At the PBEsol level, ScCu2Ga3 (space group P6/mmm) shows a lowest zone-centre optic mode frequency (negative when imaginary) of -49.61 cm^-1.